Computed values

[r²SCAN] Ge₂OF₅ [C2/m]: valence-band separation Ev1 − Ev2 = 0.71 eV
[r2SCAN+rVV10 shifted to the HSE06 gap] thallium antimony telluride [R-3m]: computed excess of the optical onset over the energy gap = 0.46 eV, direct absorption onset at α = 10 μm⁻¹ = 1.21 eV, absorption coefficient at 589 nm from direct transitions = 140 per μm, theoretical maximum power conversion efficiency of a 0.5 μm thick solar cell from direct absorption = 5.0 %
[r²SCAN] Zr₂Rh₂In [P4/mbm]: ⟨ε2^inter⟩ (800–2500 nm) = 46
[HSE] C₂H₉N₄O₄PS [P-1]: computed smallest direct gap = 4.63 eV, computed Eg (with SOC) = 4.53 eV
[r²SCAN] CoBiAs [P2₁/c]: ε2 at 0.5 eV excluding the intraband (Drude) term = 15, ε2 at 0.75 eV excluding the intraband (Drude) term = 25, ε2 at 1 eV excluding the intraband (Drude) term = 27, ε2 at 1.25 eV excluding the intraband (Drude) term = 27, ε2 at 1.5 eV excluding the intraband (Drude) term = 29, ε2 at 2 eV excluding the intraband (Drude) term = 33
[r2SCAN+rVV10] Na₂MoS₄ [P2₁/m]: density-of-states mass of conduction electrons = 1.0 m0, 300 K effective density of conduction-band states NC = 2.5e+19 per cm³, energy distance from the lowest conduction band to the next = 0.46 eV, mh* = 1.5 m0, density of states effective mass of holes = 2.5 m0, effective DOS Nv (T = 300 K) = 9.6e+19 per cm³
[r²SCAN] Mg3Cu8Zn [R3m]: minimum Cu–Cu interatomic distance = 2.43 Å, nearest-neighbour Mg–Cu distance = 2.80 Å, nearest-neighbour Cu–Zn distance = 2.83 Å
[r2SCAN+rVV10] Na₂SbAsTe₄ [P2/m]: valence-band separation Ev1 − Ev2 = 0.49 eV
[r²SCAN] ullmannite-type IrSbSe, 193Ir Mössbauer resonance: Ir isomer shift relative to Ir metal = -0.67 mm/s
[r²SCAN] La3NiPd [P21/m]: size of the Pd NMR quadrupolar coupling CQ = 122 MHz, highest zero-field quadrupole resonance frequency of the Pd nuclei = 36.7 MHz
[r²SCAN] Ce₃BeCrS₇ [P6₃]: electron effective mass = 5.00 m0
[r2SCAN+rVV10] HgZnSe₂ [Pmn2₁]: shear modulus of elasticity = 18.9 GPa, Young's modulus = 51.2 GPa, Poisson's ratio σ = 0.35, volumetric mass density = 6.91 g/cm^3, bulk modulus (K) = 58.6 GPa, universal anisotropy factor AU = 0.32
[r²SCAN] Sr2Ca [I4/mmm]: nearest-neighbour Sr–Ca distance = 4.10 Å
[r2SCAN+rVV10] C₁₄H₁₃Cl₂NO₄ [P-1]: electron effective mass = 7.80 m0
[HSE] Cs2NbAt2Br4 [I4/mmm]: computed smallest direct gap = 1.09 eV
[r²SCAN] Pd₈In₂Al [Immm]: In-site Vzz = -3.79 ×10²¹ V/m², η of the EFG at In = 0.23, size of the In NMR quadrupolar coupling CQ = 70.7 MHz, highest zero-field quadrupole resonance frequency of the In nuclei = 11.7 MHz, Al-site Vzz = 1.96 ×10²¹ V/m², η of the EFG at Al = 0.32
[r²SCAN] Pa8TiS17 [C2/m]: enthalpy of formation = -1.91 eV per atom
[r²SCAN] SmCo₂Si₂ [I4/mmm]: real part ε1 of the complex permittivity for 633 nm light = -1.3, optical dielectric constant (imaginary part, 633 nm) = 13
[r2SCAN+rVV10] La4SnAsSe2 [P2/m]: real part ε1 of the complex permittivity for 633 nm light = 5.8, optical dielectric constant (imaginary part, 633 nm) = 7.1
[r2SCAN+rVV10] Rb₅KAt₆ [C2/m]: V/N = 51.1 Å³ per atom
[r²SCAN] WNiPt [Imm2]: plasma frequency ωp = 5.36 eV, root-mean-square Fermi velocity = 5.26 ×10⁵ m/s, figure of merit ρ0λ = 9.74 ×10⁻¹⁶ Ω m², minimum unscreened plasma frequency = 3.52 eV, maximum plasma energy ħω_p = 7.02 eV, figure of merit ρλ along the optimal transport axis = 6.01 ×10⁻¹⁶ Ω m²
[r²SCAN] Rb₂LiLa(BO₃)₂ [P2₁/c]: density-of-states mass of conduction electrons = 0.60 m0, 300 K effective density of conduction-band states NC = 1.2e+19 per cm³, energy distance from the lowest conduction band to the next = 0.56 eV, mh* = 3.8 m0, density of states effective mass of holes = 4.4 m0, effective DOS Nv (T = 300 K) = 2.3e+20 per cm³
[r²SCAN] LaGa₃SnS₇ [P2₁/c]: electron effective mass = 2.10 m0
[r²SCAN] MgNi₉Sb₂ [P4/mmm]: Mg-site Vzz = 0.24 ×10²¹ V/m², η of the EFG at Mg = 0.00, size of the Mg NMR quadrupolar coupling CQ = 1.17 MHz, highest zero-field quadrupole resonance frequency of the Mg nuclei = 0.350 MHz, Sb-site Vzz = 2.13 ×10²¹ V/m², η of the EFG at Sb = 0.00